Simulation summary

Crystal  Case  Method  Remark  ¹¹⁵In C_Q [MHz]
amorphous InGaZnO4 (cooled at 3 K/ps)  In atom (bonded to 6 O at 2.07 to 2.35 Å), defect-free, quenched sample 6  LAK on r2SCAN geometries  such values missed their lab check, which had only other elements; a learned potential made the glass  -239